Simulation summary

formula, symmetry, case, method, remark, result
gas-phase dissociation SiCl3(dmae)⁻ → SiCl2(dmae)⁻ (as loosely held pieces) + Cl, -, dmae: 2-dimethylaminoethoxo, ωB97M-V//ωB97X-D3(BJ), not checked against measurements, dissociation energy at 0 K 2.55 eV
α-In2Se3-type monolayer of In2S3 in its polar form, -, "the polar form is taken with its fourfold metal below and sixfold above, in an applied vertical field D/ε0, positive upward, atoms held fixed", r²SCAN+rVV10, not checked against measurements, theoretical band gap at 2 V/nm 1.528 eV
homogeneous gas-phase protolytic reaction between SiHCl3 and N2H4 producing SiCl3NHNH2 and H2, -, -, ωB97X-D3(BJ), -, Si-N distance (new bond in the first product) 1.68 Å; Si-N Mayer bond order (new bond in the first product) 1.37; Hirshfeld charge on the Si in the first product 0.37 e; H-H distance (new bond in the second product) 0.76 Å; H-H Mayer bond order (new bond in the second product) 1.00
ZnEt2 adsorbed on bare RuAl(110), -, "coverage 1.00 per nm², intact", rev-vdW-DF2, "the same calculation in r2SCAN+rVV10 missed its lab check; at best metastable, as a reacted form is lower in r2SCAN+rVV10", adsorption energy (negative if bound) -1.66 eV
single gas-phase pair of neutral B and V atoms, -, "lowest electronic state found, head-on collision, by centre-of-mass energy", scalar-relativistic MP2, "not checked against measurements; less sure, as one determinant describes the pair poorly", distance of closest approach (at 30 eV) 0.902 Å
amorphous Al2O3 with 7.2×10¹⁴ OH/cm², -, "reaction O-H* + MoO2Cl2 → O-MoO2Cl* + HCl at a full inhibitor layer of HCOOH (bound by HCOOH + OH* → CHO2* + H2O; 4.5 per nm²), less one molecule per cell,, 1.11 nm² cell, gas at 10 Pa", transition-state theory on r²SCAN+rVV10, not checked against measurements; an unconfirmed saddle; one patch of a glass that a learned potential made; the slab has a lower form; with estimated vibrations, "log10 of the net rate per site in s⁻¹, ignoring competing reactions (250 °C) -3.1; log10 of the net rate per site in s⁻¹, ignoring competing reactions (400 °C) -2.4; log10 of the net rate per site in s⁻¹, ignoring competing reactions (550 °C) -2.0"
bare (111) face of iridium, -, "butanethiol adsorbed, 1.02 nm² cell", r²SCAN+rVV10, -, molecular adsorption energy (negative if bound) -1.95 eV
short-circuited MoN(0001)/HfO2(111)/MoN(0001) capacitor with a polar Pca2_1 film and Mo-terminated electrodes, -, "6 cation planes thick, NiAs-type MoN strained to fit the film, abrupt single-domain model, polarization counted from cubic fluorite", RPBE on r²SCAN+rVV10 geometries, the same calculation in HSE06 missed its lab check; the electrode is strained by up to 5.9%, electron barrier (interface that the polarization points away from) 1.56 eV; electron barrier (interface that the polarization points toward) 1.47 eV; hole barrier (interface that the polarization points away from) 2.98 eV; hole barrier (interface that the polarization points toward) 3.08 eV
Cl_O in amorphous In-Ga-Zn-O (In:Ga:Zn = 1:2:1), -, "at an O site originally bonded to Ga at 1.84 Å, Zn at 1.88 Å, Ga at 1.88 Å, Fermi level at the conduction band minimum, against ½Cl2 and ½O2", HSE06 hybrid DFT, a learned potential made the glass; not checked against measurements; one site in one model; may include the glass's own relaxation, formation energy (charge +1) 2.26 eV
"Al0.75Sc0.25N:Y (8.33 cat%), layered hexagonal structure with the layers fixed flat", -, "clamped to the wurtzite phase's (0001) plane at +2% biaxial strain, one quasi-random Al32Sc12Y4N48 cell", DFT-LDA, the same calculation in HSE06 missed its lab check, theoretical band gap (counting any defect levels) 1.36 eV
an extra Zn atom in amorphous AlN, -, "charge +1, Fermi level at mid-gap, mean over cells' lowest sites", DD-PBE0 on r²SCAN geometries, not checked against measurements; a learned potential made the glass, solution energy (against a free Zn atom) 0.30 eV
"dissociative attachment of a free electron to PtBr2(CO) (gas phase, products PtBr(CO)⁻ and Br)", -, -, PBE0-D3(BJ)//ωB97X-D3(BJ), not checked against measurements, thermochemical threshold energy at 0 K -1.29 eV
"dissociative attachment of a free electron to CF3CHO (gas phase, products CF2CHO⁻ and F)", -, parent molecule: trifluoroacetaldehyde, B2GP-PLYP-D3(BJ)//ωB97X-D3(BJ), not checked against measurements, thermochemical threshold energy at 0 K 3.07 eV
amorphous In-Ga-Zn oxide (In:Ga:Zn = 1:3:2), -, "Zn atom (bonded to 4 O; 2.81 Å from the defect) at interstitial H (charge -1; as H on metal; nearest metals Zn at 1.9 Å, In at 1.9 Å, Ga at 2.6 Å, In at 2.8 Å and Zn at 2.8 Å)", r2SCAN meta-GGA, "not checked against measurements; a learned potential made the glass; usually not the lowest form at this charge; includes a lasting rearrangement of the glass; without the cell's charged background, about 0.2 eV higher per unit of positive charge; with the core hole its sign may differ", initial-state Zn 1s binding-energy shift (relative to its element's mean in the defect-free film) -0.06 eV; initial-state Zn 1s binding-energy shift (relative to the same atom without the defect) -0.05 eV
amorphous SiO2 with 4.1×10¹⁴ OH/cm², -, "MoCl5 adsorbed on a full inhibitor layer of butanoic acid (bound by nPrCOOH + OH* → C4H7O2* + H2O; 3.4 per nm²), 1.45 nm² cell, gas at 10 Pa", transition-state theory on r²SCAN+rVV10, not checked against measurements; one patch of a glass that a learned potential made; the slab has a lower form; with estimated vibrations, "log10 of the equilibrium fractional coverage by the intact molecule, ignoring reactions (400 °C) -4.4"
wurtzite-structure GaN with 4.17% of its cation sites occupied by B, -, "stress-free, one quasi-random Ga46B2N48 cell, single domain", r2SCAN meta-GGA, not checked against measurements, "piezoelectric constant e33 0.67 C/m²; piezoelectric constant e31 -0.38 C/m²; piezoelectric constant e15 -0.25 C/m²; piezoelectric constant e31,f of a clamped film -0.54 C/m²"
tetragonal TiPbO3, -, interstitial As atom, r²SCAN with HSE06 band edges, a lower state may be missing; such peaks were too low in GaN, emission peak if radiative (hole capture at charge -1) 1.21 eV
amorphous SiN:H containing 20 at.% hydrogen (modeled as Si44N62H26), -, "reaction Si-H + H2S → Si-SH + H2 of one molecule with one Si-H bond, mean over 3 typical bonds", r²SCAN+rVV10, this method missed its lab check on reaction energies; the glass is a bond-switching model, "reaction energy (from the free gas and the empty glass, with the by-product removed to the gas, negative if favourable) -0.05 eV"
organosilicate glass (SiCOH) with 25% of its bridges as Si-CH2-Si (Si32C16O48H32 model), -, "one Kr atom, at one cell's lowest site, centred 2.76 Å from the nearest atom of the undisturbed glass, closest contact Kr to H 2.89 Å, at rest", r²SCAN+rVV10, the glass is a bond-switching model, Bader charge of Kr 0.01 e; largest displacement of an atom of the glass 0.17 Å; strain energy of the glass 0.01 eV
TiB, Pnma, "(001) top surface, current along [010], single crystal with fully diffuse surfaces", r²SCAN + a Boltzmann size-effect model, not checked against measurements; its bulk resistivity comes from a calculation that missed its lab check, thin-film resistivity at 295 K (5 nm thick) 13.6 μΩ cm; thin-film resistivity at 295 K (10 nm thick) 11.5 μΩ cm; thin-film resistivity at 295 K (20 nm thick) 10.4 μΩ cm
aqueous cleavage of the Si-N bond of SiCl(OH)2-NHSiH3 (a cluster model of nitride with leftover Cl) by acid hydrolysis with H3O⁺, -, "3 further explicit waters, etchant at 1 mol/L, associative path", DLPNO-CCSD(T)/CBS//B3LYP-D4 plus ωB97M-V/SMD solvation, this method missed its lab check; the change with temperature is unreliable; ωB97M-V's Si-N barriers are far below those from measured etch rates, "log10 of the Eyring rate per bond in s⁻¹ (80 °C, 1 mol/L of etchant) 2.9; log10 of the Eyring rate per bond in s⁻¹ (160 °C, 1 mol/L of etchant) 3.0"
gaseous InF(OH), -, name: fluoro(hydroxo)indium, ωB97M-V//ωB97X-D3(BJ), -, In 5s share of the orbital emptied by vertical ionization 50 %; O 2p share of the orbital emptied by vertical ionization 19 %; In 5p share of the orbital emptied by vertical ionization 14 %; F 2p share of the orbital emptied by vertical ionization 10 %; share of the orbital emptied by vertical ionization that lies outside the free atoms' occupied shells 6 %; root-mean-square radius of the orbital emptied by vertical ionization 1.8 Å
the aqueous cleavage of the Si-O bond of Si(CH3)(OH)2-OSiH3 (a cluster model of a low-k organosilicate) by NH2O⁻, -, "3 further explicit waters, etchant at 1 mol/L, associative path", r²SCAN-D4/SMD//B3LYP-D4, this method missed its lab check, "Gibbs energy of the reactant complex relative to the separated reactants (25 °C) -28.3 kJ/mol; Gibbs energy of the first transition state relative to the separated reactants (Si-O forms, 25 °C) 20.9 kJ/mol; Gibbs energy of the intermediate relative to the separated reactants (adduct, 25 °C) 13.0 kJ/mol; Gibbs energy of the second transition state relative to the separated reactants (Si-O breaks, 25 °C) 32.6 kJ/mol; Gibbs energy of the product complex relative to the separated reactants (25 °C) -17.1 kJ/mol"
CHCCHCCH(ads) on IrAl(110) with Al/Ir termination, -, -, r²SCAN+rVV10//rev-vdW-DF2, the same calculation in rev-vdW-DF2 missed its lab check, formation energy (against CH4(g) and H2(g)) 6.84 eV
gas-phase reaction TiCl4(OH2) → TiCl4 + H2O, -, -, ωB97M-V//PBE0-D3(BJ), not checked against measurements, bond dissociation enthalpy at 298 K 31.6 kJ/mol; Gibbs energy of reaction at 298 K and 1 bar -5 kJ/mol; Gibbs energy of reaction at 500 K and 1 bar -30 kJ/mol; Gibbs energy of reaction at 700 K and 1 bar -53 kJ/mol
V_O defect in the Mo(110)–m-HfO2(010)–Mo(110) sandwich, -, "4.0 Å from the electrode's outer plane at interface 1, in the monoclinic HfO2, at a site bonded to 4 Hf, 9.4×10¹³ per cm²", LAK, one site in one model, number of Bader electrons that the electrode gains from the defect 0.00
gaseous SiMe3(SH)⁺, -, "doublet, cation of: trimethyl(sulfanyl)silane", ωB97X-D3(BJ), -, shortest Si-C distance (center to ligand) 1.842 Å; longest Si-C distance (center to ligand) 1.849 Å; Si-S distance 2.309 Å; C-Si-C angle 116 degrees; smallest C-Si-S angle 101 degrees; largest C-Si-S angle 102 degrees
surface-bound NH2 on the (111) facet of molybdenum, -, 1.2 nm² cell, r²SCAN+rVV10//rev-vdW-DF2, -, "mean formation energy per adsorbate (13.3 per nm², against NH3(g) and H2(g)) -0.80 eV; mean formation energy per adsorbate (17.5 per nm², against NH3(g) and H2(g)) -0.47 eV"
wurtzite AlN, "P6_3mc, No. 186", "P replacing Al, charge +2, atom: N with 1 P at 1.69 Å and 3 Al at 2.01 Å, 1.7 Å from the defect", PBEsol ΔSCF on r²SCAN geometries, such values missed their lab check, core-level N 1s binding-energy shift (relative to the perfect crystal) 2.38 eV
insertion CuCl(g) + SiF2(g) → Cu(SiClF2)(g), -, -, ωB97X-D3(BJ), -, Cu-Cl distance (reacting bond in the first reactant) 2.08 Å; Cu-Cl Mayer bond order (reacting bond in the first reactant) 0.94; Hirshfeld charge on the Cu in the first reactant 0.42 e
the gas-phase dissociative ionization e⁻ + GaBr3 → GaBr2 + Br⁺ + 2 e⁻, -, -, r²SCAN-D4//ωB97X-D3(BJ), not checked against measurements, thermochemical threshold energy at 0 K 15.28 eV
wet-etch step in which aqueous HF2⁻ breaks the Si-Sn bond of the SiGeSn cluster model SiH2(OH)-SnH3, -, "3 further explicit waters, etchant at 1 mol/L, direct path with no adduct", ωB97M-V/SMD//B3LYP-D4, this method missed its lab check, "electronic energy of the reactant complex relative to the separated reactants -34.9 kJ/mol; electronic energy of the first transition state relative to the separated reactants (Si-F forms, Si-Sn breaks and 2 H transfers) 4.4 kJ/mol; electronic energy of the first intermediate relative to the separated reactants (with the bond broken and a new group on the center) -67.2 kJ/mol; electronic energy of the second transition state relative to the separated reactants (Si-F forms and H transfer) -52.2 kJ/mol; electronic energy of the second intermediate relative to the separated reactants (with the bond broken and a new group on the center) -76.5 kJ/mol; electronic energy of the third transition state relative to the separated reactants (H transfer) -68.4 kJ/mol"